Within HSE, a substitutional rhenium dopant (ReSi) in diamond cubic silicon (charge +1, spin 1, about Td symmetry, nucleus: Re with 4 Si at 2.41 Å, part of the defect and with the most spin) (remark: transition-metal guests' couplings missed their lab check; a mean over unlike nuclei or directions; the orbital term is left out, and may be large) is found to have an isotropic ¹⁸⁷Re hyperfine coupling a of 23.4 MHz and an axial ¹⁸⁷Re hyperfine coupling b (A∥ = a + 2b) of 0.00 MHz.